Mg2STe (R3m), +1.5% shear strain between [1-100] and [0001]
functional: r²SCAN
wavenumber of the lowest-lying optical phonon at the Brillouin zone centre (negative if imaginary): 30.68 cm-1
average ε∞: 4.496
n_avg (long-wavelength limit, mean over directions): 2.120

BaRh2As (#166)
functional: r²SCAN
wavenumber of the lowest-lying optical phonon at the Brillouin zone centre (negative if imaginary): 54.01 cm-1
phonon-limited in-plane resistivity ρab at room temperature: 28.00 micro-ohm cm
phonon-limited electrical resistivity ρc at room temperature: 129.5 micro-ohm cm
electron-phonon coupling constant λ: 0.407
electron mean free path at room temperature: 5.617 nm